First-principles data

OsO2 in P42/mnm, +5.4% shear strain between [110] and [001] | r²SCAN+SOC | electronic density of states near the Fermi level (within about 0.2 eV): 0.397 states/eV per atom | energy relative to the unstrained structure: 10.82 meV/atom | stress in shear: 6.012 GPa
Pt₂AuAl in P4/mmm | r2SCAN | electronic density of states near the Fermi level (within about 0.2 eV): 0.141 states/eV per atom